Computed values

LAK run on C15 CaAl2 finished: density of states within about 0.2 eV of the Fermi level = 0.406 states/eV per atom
r²SCAN run on lead(II) titanate (PbTiO3) in P4mm, #99 finished: calculated band gap = 2.07 eV